DFT results

Within HSE06, a (201)-oriented alpha-arsenic telluride surface (terminated by Te over Te and As, from the bulk band edges) is found to have a CBM depth below vacuum of 4.27 eV.